PBEsol+DMFT gives CrPd4Au4 (I4/mmm) (remark: not the ground state) a calculated band gap E_g of 0.00 eV.
DFT-r2SCAN predicts that Mn_Ni in tetragonal W6PtNi (P4/mmm, No. 123) (1 in 4) has a DOS within ~0.4 eV of E_F of 0.731 states/eV per atom, a spin polarisation of the electronic states near the Fermi level of -0.81 %, a net spin magnetization integrated over the cell of 3.969 μB and a largest local magnetic moment (spin contribution) of 3.479 μB.